First-principles data

Zn3Sn5O8 in P4mm was studied in r²SCAN (remark: doubtful: it includes the strain energy of another functional's geometry), where its formation energy equals -1.29 eV/atom.
Within r²SCAN+SOC, PdRu3Zr2Si3 in Amm2 (remark: doubtful: it includes the strain energy of another functional's geometry) is found to have a formation energy of -0.80 eV/atom.
Within HSE, Ga2AlZr6N3 in C2/m is found to have a formation energy of -1.19 eV/atom.
Within TM, CaPt4Ge2 in P42/mnm (remark: doubtful: it includes the strain energy of another functional's geometry) is found to have a formation energy of -0.67 eV/atom.
Cd5ZnS2Se4 in P31m was studied in r²SCAN-L (remark: doubtful: it includes the strain energy of another functional's geometry), where its formation energy equals -0.75 eV/atom.
Within OFR2, RuNb2 in I4/mmm (remark: doubtful: it includes the strain energy of another functional's geometry) is found to have a formation energy of -0.19 eV/atom.
Ti2ScN2 in Immm was studied in MACE-MPA-0 (machine-learned potential), where its formation energy equals -1.56 eV/atom.
Within GGA-PBEsol, ZnBe3TeS3 in R3m is found to have a formation energy of -0.76 eV/atom.